First-principles data

Calculations on tetragonal (P42/nmc) HfO2 with Y on 6.25% of the cation sites and compensating vacancies on 1.56% of the O sites (clamped to the polar phase's (111) plane at -3% biaxial strain, in its own lowest orientation, one quasi-random Hf30Y2O63 cell) with r2SCAN+rVV10 (remark: the tetragonal cell is distorted, and is tetragonal only on average) yield a density of 9.974 g/cm³ and an effective polar phonon frequency of 276 cm-1.
Calculations on a C atom (in C5H15N2Si; bonded to 3 H and Si) of the adsorbed product of the step O-H* + SiMe2(NMe2)2 → O-SiMe(NMe2)2* + CH4 on amorphous SiO2 with 4.1 OH per nm² (coverage 0.69 per nm²) with HSE06 ΔSCF on r2SCAN+rVV10 geometries (remark: its lab check passed, but had no case like this; one small patch, and a learned potential made the glass; the surface is metastable, as it has a lower form; the product may have lower forms) yield a core-level C 1s binding energy (from the vacuum level of the adsorbate-free surface, calibrated to one measured line) of 290.06 eV.
With transition-state theory on HSE06-D3(BJ)//r2SCAN+rVV10, we obtain for the reaction Hhfac → hfac* + H* (by O-H scission, opening one of the surface's Si-N bonds; Hhfac = hexafluoroacetylacetone (enol)) on NH2/NH-terminated amorphous Si3N4 (4.3 NH2/nm², 4.3 NH/nm²) (1.16 nm² periodic slab, gas held at 10 Pa) (remark: r2SCAN+rVV10 missed its lab check on sticking probabilities; its edge-sharing tetrahedra may be unusually reactive; one patch of a glass that a learned potential made; the product can fall back, so it assumes a further step that takes 1 s; the slab has a lower form; with estimated vibrations) a log10 of the net rate per site in s⁻¹, ignoring competing reactions (150 °C) of -5.7, a log10 of the net rate per site in s⁻¹, ignoring competing reactions (250 °C) of -7.3, a log10 of the net rate per site in s⁻¹, ignoring competing reactions (350 °C) of -8.3 and a log10 of the net rate per site in s⁻¹, ignoring competing reactions (450 °C) of -9.1.
Calculations on tungsten monocarbide in P-6m2 with DFT (r2SCAN) yield a lattice constant a of 2.913 Å, a lattice constant c of 2.836 Å and an energy of formation (against diamond) of -0.2 eV/atom. Experimentally, WC (P-6m2) has a = 2.906, c = 2.839 Å (α, hexagonal).
Calculations on an interstitial Zr atom (Zr_i) in elemental silicon (charge 0, spin 1, about C3v symmetry, nucleus: Si with 4 Si at 2.31 to 2.49 Å and 1 Zr at 2.48 Å, 2.48 Å from the atom with the most spin) with DD-PBE0 on HSE06 geometries (remark: the ground state is unsure; not fully relaxed) yield a net spin on the atom (in its Voronoi cell) of 0.038 electrons.
With CCSD(T)//ωB97X-D3(BJ), we obtain for the gas-phase ligand exchange WOF4 + Al(CH3)3 → WO(CH3)F3 + Al(CH3)2F (remark: not checked against measurements) a reaction enthalpy at 298 K of -70.9 kJ/mol.
With PBEsol on rescaled r2SCAN geometries, we obtain for an isolated 0.69 nm thick (100) slab of niobium monoarsenide in I41md (4 atomic planes, ordered array of 2.4 H adatoms per nm² on the upper surface, at 300 K, current flow in the [010] direction) (remark: not checked against measurements; a slightly lower magnetic state may exist; for the clean film: a slightly lower magnetic state may exist) a ratio to the clean film's ballistic conductance (along the same crystal direction) of 0.783.
With r2SCAN+rVV10 on rev-vdW-DF2 geometries, we obtain for an ordered monolayer of the thiol C11H22S (R-SH → RS* + ½ H2, R = undec-10-enyl) on clean ruthenium (0001) surface (remark: this kind of calculation missed its lab check) a packing density with the lowest energy per molecule (out of 3.97, 4.54 and 5.29) of 3.97 molecules/nm².
With B2GP-PLYP-D3(BJ)//ωB97X-D3(BJ), we obtain for the gas-phase dissociative electron attachment e⁻ + W(vinyl)F5 → W(vinyl)F4⁻ (rearranged) + F (remark: not checked against measurements; a ground state's spin is unsure) a thermochemical threshold energy at 0 K of 1.71 eV.
With LC-ωPBE-D3(BJ)/SMD//B3LYP-D4, we obtain for the aqueous cleavage of the Ge-Si bond of Ge(OH)3-SiH3 (a cluster model of SiGe) by F⁻ (3 further explicit waters, etchant at 1 mol/L, associative path) (remark: this method missed its lab check; the change with temperature is unreliable; ωB97M-V's barriers for Ge and SiGe are far above those from measured etch rates) a log10 of the Eyring rate per bond in s⁻¹ (80 °C, 1 mol/L of etchant) of -12.5.
With DFT (r2SCAN), we obtain for an O atom (neighbours Ga at 1.85 Å (which has 4 O), Ga at 1.90 Å (4 O), In at 2.08 Å (5 O); 2.53 Å from the defect) at an O vacancy holding one H (charge +1; as H on metal; the missing O was bonded to 1 In and 2 Ga; nearest metals Ga at 1.5 Å, Ga at 2.0 Å, In at 2.5 Å, In at 3.2 Å and Ga at 3.6 Å) in InGaZnO4 quenched into the amorphous state at 3 K ps⁻¹ (remark: such values missed their lab check; a learned potential made the glass; includes a lasting rearrangement of the glass) a quadrupole coupling C_Q of ¹⁷O of 6.28 MHz and a field-gradient asymmetry η of 0.76.
With detailed balance with unit sticking on r2SCAN+rVV10//rev-vdW-DF2, we obtain for MoOI3 adsorbed on the Mo(321) surface (remark: the same calculation in rev-vdW-DF2 missed its lab check on binding energies; a pose with a barely broken bond is lower; some starts fell apart, so it may be short-lived) a log10 of the desorption rate constant in s⁻¹ (200 °C) of -66.3, a log10 of the desorption rate constant in s⁻¹ (300 °C) of -51.4 and a log10 of the desorption rate constant in s⁻¹ (400 °C) of -40.9.
With LAK on r2SCAN geometries, we obtain for an O atom (bonded to 3 In; 3.05 Å from the defect) at interstitial H (charge -1; as a hydroxyl; nearest metals Zn at 2.4 Å, Zn at 2.4 Å, Zn at 2.6 Å, In at 2.6 Å and In at 2.7 Å) in a-In–Ga–Zn–O with cation ratio In:Ga:Zn = 3:1:2 (remark: such values missed their lab check; a learned potential made the glass; it may ionize in a larger cell; metals trap two of the electrons, and in HSE06 such forms are almost never as stable as charge +1) a quadrupole coupling C_Q of ¹⁷O of 5.57 MHz.
Calculations on gaseous Hf(MeCp)2Me(OMe) (name: methoxo(methyl)bis(methylcyclopentadienyl)hafnium) with ωB97M-V//ωB97X-D3(BJ) (remark: more diffuse functions might bind the anion more; the ion is at best metastable) yield a Hf 5d share of the extra electron's orbital in the relaxed anion of 52 %, a C 2p share of the extra electron's orbital in the relaxed anion of 34 %, a share of the extra electron's orbital in the relaxed anion that lies outside the free atoms' occupied shells of 7 % and a root-mean-square radius of the extra electron's orbital in the relaxed anion of 2.1 Å.
Calculations on lanthanum-doped tetragonal Hf0.5Zr0.5O2 (P42/nmc), 6.25% of cation sites, with O vacancies on 1.56% (compensating) plus 1.56% (uncompensated) of O sites (fully relaxed Hf15Zr15La2O62 supercell, one special quasi-random structure) with r2SCAN+rVV10 (remark: the tetragonal cell is distorted, and is tetragonal only on average; the cell is held, and may deform if free) yield a mean Born effective charge of La of 4.32 e, a mean Born effective charge of Hf of 5.31 e, a mean Born effective charge of Zr of 5.21 e and a mean Born effective charge of O of -2.68 e.
With transition-state theory with Eckart tunneling on ωB97M-V//ωB97X-D3(BJ), we obtain for the gas-phase silylation Pt(CH3)3Cp + SiH4 → Pt(SiH3)(CH3)3 + CpH (remark: not checked against measurements) a log10 of the reaction probability per collision (100 °C, high-pressure limit) of -25.0, a log10 of the reaction probability per collision (200 °C, high-pressure limit) of -20.9, a log10 of the reaction probability per collision (300 °C, high-pressure limit) of -18.1 and a log10 of the reaction probability per collision (400 °C, high-pressure limit) of -16.1.